{"formula": "ZnCdMgO3", "sg": "P-3m1", "case": "neutral V_O defect (next to 6 Mg), 48-atom simulation cell", "xc": "PBE", "remark": "doubtful: the moment doesn't fit the electron count, so bands are partly filled on this k-mesh", "total magnetization of the cell [Bohr magnetons]": 0.977, "largest atomic spin magnetic moment [Bohr magnetons]": 0.026}
{"formula": "InSc3Y2N6", "sg": "C2/m", "case": "neutral V_Sc defect (site 1 of 2), 24-atom simulation cell", "xc": "PBEsol", "remark": "doubtful", "total magnetization of the cell [Bohr magnetons]": 0.369, "largest atomic spin magnetic moment [Bohr magnetons]": 0.115}
{"formula": "cubic rubidium cadmium trifluoride", "case": "neutral V_F defect, 40-atom simulation cell", "xc": "PBE", "remark": "doubtful: the moment doesn't fit the electron count, so bands are partly filled on this k-mesh", "total magnetization of the cell [Bohr magnetons]": 0.750, "largest atomic spin magnetic moment [Bohr magnetons]": 0.056}
{"formula": "GaAlNP", "sg": "P3m1", "case": "Pb substituting for Al (3-fold site), 1 in 8", "xc": "r2SCAN+rVV10", "remark": "doubtful", "total magnetization of the cell [Bohr magnetons]": 0.260, "largest atomic spin magnetic moment [Bohr magnetons]": 0.041}